We ran HSE06 on 33R-SiC (+2.4% biaxial strain parallel to (10-10), zero out-of-plane strain) and found that its calculated smallest direct gap is 4.093 eV. Experimentally, unstrained SiC (3C, F-43m) has a smallest direct gap of 6.0 eV (298 K). We ran HSE06 on SrPtO3 in P6322 and found that its calculated smallest direct gap is 4.104 eV and its hole mass (harmonic mean over directions) is 2.124 m_e. We ran HSE06 on chalcopyrite CuInS2 and found that its calculated smallest direct gap is 1.213 eV and its median energy of the optical transitions is 5.246 eV. In the lab, it shows a band gap of 1.53 eV (bulk). We ran MN12-SX on Sc3Al3WO12 in R3, #146 and found that its calculated smallest direct gap is 5.344 eV.